Simulation summary

At the RPBE on rescaled r²SCAN geometries level, argon diffusing interstitially in orthorhombic iridium monosilicide (Pnma) (on the way Ar takes a site of Si and pushes that atom out) (remark: not checked against measurements; the small cell strains the interstitial, raising its energy; the small cell strains the saddle, raising its energy; a lower path may have been missed) shows a diffusion barrier along [010] without ZPE correction of 2.16 eV and a migration energy E_m along [010] including r2SCAN ZPE of 2.15 eV.